When tetragonal (P42/nmc) HfO2 with Li on 6.25% of the cation sites and compensating vacancies on 4.69% of the O sites (stress-free, one quasi-random Hf30Li2O61 cell) is calculated with DFT (PBEsol) (remark: the same calculation in r2SCAN+rVV10 missed its lab check; the tetragonal cell is distorted, and is tetragonal only on average), the mean static dielectric constant at fixed strain is 28.6, the lowest principal static κ at fixed strain is 23.8, the intermediate principal low-frequency dielectric constant at constant strain, ionic plus electronic is 28.0 and the maximum principal value of the clamped static dielectric tensor (constant strain) is 34.0.
When the tetragonal (P42/nmc) phase of HfO2 doped with Ho on 6.25% of cation sites, with 1.56% of the O sites vacant for charge compensation (zero stress, one Hf30Ho2O63 special quasirandom structure (SQS)) is calculated with DFT (PBEsol) (remark: the same calculation in r2SCAN+rVV10 missed its lab check; linear only in small fields; functionals disagree widely), the mean static dielectric constant at fixed strain is 60.3, the lowest principal static κ at fixed strain is 21.3, the intermediate principal low-frequency dielectric constant at constant strain, ionic plus electronic is 78.2 and the maximum principal value of the clamped static dielectric tensor (constant strain) is 81.4.
We ran r2SCAN+rVV10 on Hf0.75Zr0.25O2 in the tetragonal P42/nmc phase with 6.25% silicon substitution on the cation sublattice (zero stress, one Hf23Zr7Si2O64 special quasirandom structure (SQS)) (remark: this method missed its lab check; the tetragonal cell is distorted, and is tetragonal only on average; the cell is held, and may deform if free) and found that its mean static dielectric constant at fixed strain is 40.3, its lowest principal static κ at fixed strain is 19.4, its intermediate principal low-frequency dielectric constant at constant strain, ionic plus electronic is 41.3 and its maximum principal value of the clamped static dielectric tensor (constant strain) is 60.3.
We ran DFT-LDA on a (100) superlattice of rutile TiO2 and SnO2 (7 and 1 cation planes in turn, stress-free, space group P2/m, the ideal rutile cell's axes, single domain at 0 K and fixed strain) (remark: the same calculation in r2SCAN+rVV10 missed its lab check; the rutile cell can't hold a distortion that may lower it; functionals disagree on whether it's polar; undoped rutile TiO2 comes out much too soft) and found that its mean zero-frequency dielectric permittivity ε(0) is 255, its cross-plane static dielectric constant κ is 67.9, its εs along a is 67.9, its static permittivity in the b direction is 130 and its εc(0) is 570.
We ran r2SCAN meta-GGA on tetragonal (P42/nmc) Hf0.5Zr0.5O2 with Sr on 3.12% of the cation sites, compensating vacancies on 1.56% of the O sites and uncompensated vacancies on 3.12% of the O sites (stress-free, one quasi-random Zr16Hf15SrO61 cell) (remark: the same calculation in r2SCAN+rVV10 missed its lab check; the tetragonal cell is distorted, and is tetragonal only on average) and found that its mean static dielectric constant at fixed strain is 33.0, its lowest principal static κ at fixed strain is 25.9, its intermediate principal low-frequency dielectric constant at constant strain, ionic plus electronic is 35.3 and its maximum principal value of the clamped static dielectric tensor (constant strain) is 38.0.
When the tetragonal (P42/nmc) phase of HfO2 doped with Lu on 6.25% of cation sites, with 1.56% of the O sites vacant for charge compensation (polar-phase (001) in-plane lattice, ε∥ = +2%, this phase in its lowest-energy epitaxial orientation, single quasirandom Hf30Lu2O63 supercell) is calculated with DFT (PBEsol) (remark: the same calculation in r2SCAN+rVV10 missed its lab check; the tetragonal cell is distorted, and is tetragonal only on average), the mean static dielectric constant at fixed strain is 28.0, the static κ normal to the film at fixed strain, in-plane fourfold axis is 28.1, the lowest principal static κ at fixed strain is 17.8, the intermediate principal low-frequency dielectric constant at constant strain, ionic plus electronic is 27.7 and the maximum principal value of the clamped static dielectric tensor (constant strain) is 38.4.
We ran DFT-LDA on the Ruddlesden-Popper phase Sr5Ti4O13 with 2 Zr substituted for Ti in a cell of 2 formula units (lowest arrangement found, stress-free, space group Cc, the ideal Ruddlesden-Popper cell's axes a ≤ b, single domain at 0 K and fixed strain) (remark: the same calculation in r2SCAN+rVV10 missed its lab check; the cell is polar, so this may be a frozen ferroelectric's response) and found that its mean zero-frequency dielectric permittivity ε(0) is 109, its εs along a is 147, its static permittivity in the b direction is 147 and its εc(0) is 33.5.
We ran DFT-LDA on the Ruddlesden-Popper phase Sr4Ti3O10 with 2 Ba substituted for Sr in a cell of 2 formula units (most stable configuration found, fully relaxed (zero stress), space group I4mm, RP cell axes ordered a ≤ b, single domain, clamped, 0 K) (remark: the same calculation in r2SCAN+rVV10 missed its lab check; functionals disagree over twofold along one direction; functionals disagree on whether it's polar; the cell is polar, so this may be a frozen ferroelectric's response) and found that its mean zero-frequency dielectric permittivity ε(0) is 200, its εs along a is 281, its static permittivity in the b direction is 281 and its εc(0) is 38.0.
We ran DFT-LDA on ZrO2, tetragonal, S.G. P42/nmc, cation sites 6.25% Mg and 12.5% Nb (zero stress, one Zr26Nb4Mg2O64 special quasirandom structure (SQS)) (remark: the same calculation in r2SCAN+rVV10 missed its lab check) and found that its mean static dielectric constant at fixed strain is 48.2, its lowest principal static κ at fixed strain is 20.3, its intermediate principal low-frequency dielectric constant at constant strain, ionic plus electronic is 57.3 and its maximum principal value of the clamped static dielectric tensor (constant strain) is 67.0.
When rutile TiO2 with 1 Zn for Ti and 2 F for O in 16 formula units (lowest arrangement found, stress-free, space group C2/m, the ideal rutile cell's axes a ≤ b, single domain at 0 K and fixed strain) is calculated with r2SCAN+rVV10 with PBEsol's Born charges and ε∞ (remark: this method missed its lab check; a very soft mode makes the permittivity uncertain along one axis; functionals disagree on whether it's polar; undoped rutile TiO2 comes out much too soft), the mean zero-frequency dielectric permittivity ε(0) is 520, the εs along a is 323, the static permittivity in the b direction is 323 and the εc(0) is 920.